{"formula": "ScNiSn", "sg": "Pnma", "xc": "GAM", "N(E) within ~0.4 eV of E_F [states/eV per atom]": 0.682}
{"formula": "Ti3In", "sg": "Fm-3m", "case": "neutral indium-site vacancy, cell size N_atoms = 32", "xc": "BEEF-vdW", "N(E) within ~0.4 eV of E_F [states/eV per atom]": 1.328, "DOS spin polarization near E_F [%]": 1.27, "net spin magnetic moment per cell [μ_B]": 14.34, "largest on-site spin moment [μ_B]": 1.371}
{"formula": "VPt8", "sg": "I4/mmm", "case": "Ti substituting for Pt (next to 10 Pt and 2 V), 1 in 24", "xc": "r²SCAN", "N(E) within ~0.4 eV of E_F [states/eV per atom]": 0.839, "DOS spin polarization near E_F [%]": 9.27, "net spin magnetic moment per cell [μ_B]": 1.834, "largest on-site spin moment [μ_B]": 1.154}
{"formula": "PdNi2Si3", "sg": "P4mm", "case": "silicon-site aluminum (site 1 of 6), substituted fraction x = 1/24", "xc": "r²SCAN", "N(E) within ~0.4 eV of E_F [states/eV per atom]": 0.256}
{"formula": "Nb2C", "sg": "P-3m1", "case": "As substituting for Nb, 1 in 18", "xc": "r²SCAN", "N(E) within ~0.4 eV of E_F [states/eV per atom]": 0.365}
{"formula": "hexagonal magnesium diboride", "xc": "vdW-DF-cx", "N(E) within ~0.4 eV of E_F [states/eV per atom]": 0.219}
{"formula": "La7Bi3N2", "sg": "I4/mmm", "case": "bismuth-site iron (9-fold site), substituted fraction x = 1/6", "xc": "HSE", "N(E) within ~0.4 eV of E_F [states/eV per atom]": 0.526}
{"formula": "Heusler TiCu2Al", "case": "titanium-site iron, substituted fraction x = 1/8", "xc": "DFT-LDA", "N(E) within ~0.4 eV of E_F [states/eV per atom]": 0.493, "DOS spin polarization near E_F [%]": -7.15, "net spin magnetic moment per cell [μ_B]": 4.136, "largest on-site spin moment [μ_B]": 2.806}
{"formula": "BiSbAs2", "sg": "Pm", "case": "arsenic-site silicon (next to 2 Bi and 4 Sb), substituted fraction x = 1/16", "xc": "r²SCAN", "N(E) within ~0.4 eV of E_F [states/eV per atom]": 0.155}
{"formula": "CoGaSn", "sg": "F-43m", "case": "gallium-site aluminum, substituted fraction x = 1/8", "xc": "DFT-LDA", "N(E) within ~0.4 eV of E_F [states/eV per atom]": 0.707}
{"formula": "Y4ZnPdAu2Al8", "sg": "Cm", "xc": "BEEF-vdW", "N(E) within ~0.4 eV of E_F [states/eV per atom]": 0.385}
{"formula": "Ag5In2Sn", "sg": "Pmmm", "xc": "HSE", "N(E) within ~0.4 eV of E_F [states/eV per atom]": 0.289}
{"formula": "Mg4Ta3TiN8", "sg": "R-3m", "case": "neutral N vacancy (next to 3 Mg, 2 Ta and 1 Ti), 32-atom cell", "xc": "AM05", "N(E) within ~0.4 eV of E_F [states/eV per atom]": 0.283}
{"formula": "YPd6Ga4", "sg": "P-6m2", "xc": "GGA-PBEsol", "N(E) within ~0.4 eV of E_F [states/eV per atom]": 0.405}
{"formula": "Mg3La4Ag", "sg": "P4/mmm", "case": "silver-site mercury, substituted fraction x = 1/4", "xc": "GGA-PBEsol", "N(E) within ~0.4 eV of E_F [states/eV per atom]": 1.030}
{"formula": "VCr4Al", "sg": "F-43m", "xc": "GGA-PBEsol", "N(E) within ~0.4 eV of E_F [states/eV per atom]": 0.610}
{"formula": "MgIn12Sn3", "sg": "P4/mmm", "case": "neutral Sn vacancy (site 1 of 2), 32-atom cell", "xc": "GGA-PBEsol", "N(E) within ~0.4 eV of E_F [states/eV per atom]": 0.450}
{"formula": "MgIrRhAl", "sg": "F-43m", "case": "neutral Ir-on-Mg antisite, 32-atom cell", "xc": "r2SCAN-L", "N(E) within ~0.4 eV of E_F [states/eV per atom]": 0.372}
{"formula": "SrCa2YSe4", "sg": "P2/m", "case": "neutral strontium self-interstitial, cell size N_atoms = 32", "xc": "GGA-PBEsol", "N(E) within ~0.4 eV of E_F [states/eV per atom]": 0.322}
{"formula": "MoSi2-type Ti2Pd", "sg": "I4/mmm", "case": "Sc substituting for Ti, 1 in 18", "xc": "optB86b-vdW", "N(E) within ~0.4 eV of E_F [states/eV per atom]": 0.809}
{"formula": "Ag5Al7", "sg": "Cmmm", "case": "aluminum-site tin (next to 7 Ag and 5 Al), with 7.14% tin", "xc": "rev-vdW-DF2", "N(E) within ~0.4 eV of E_F [states/eV per atom]": 0.325}
{"formula": "HfZrCS", "sg": "P-3m1", "case": "neutral carbon-site vacancy (next to 6 Hf), cell size N_atoms = 32", "xc": "GGA-PBEsol", "N(E) within ~0.4 eV of E_F [states/eV per atom]": 0.313}
{"formula": "CaIrAl4Si2", "sg": "P4/mmm", "case": "Ni substituting for Si, 1 in 8", "xc": "SG4", "N(E) within ~0.4 eV of E_F [states/eV per atom]": 0.284}
{"formula": "4Hc-TaSe2", "sg": "P63mc", "xc": "HSE06+D3(BJ)", "N(E) within ~0.4 eV of E_F [states/eV per atom]": 0.550}